Computed values

Formula & Case & Method & Mean bond length from Fe to the ligand's carboxyl O [Å] & Mean bond length from Fe to the ligand's amine N [Å] & Mean bond length from Fe to water [Å] & Number of hydrogen bonds donated to the outer waters & Number of hydrogen bonds accepted from the outer waters \\
\hline
[Fe(C$_{6}$H$_{6}$NO$_{6}$)(H$_{2}$O)$_{2}$] (solvent: water) & octahedral, sextet, ligand bound by 1 amine N and 3 carboxyl O; ligand, in any protonation state: nitrilotriacetate & B3LYP-D4/C-PCM with 12 explicit outer waters & 1.993 & 2.268 & 2.026 & 4 & 5 \\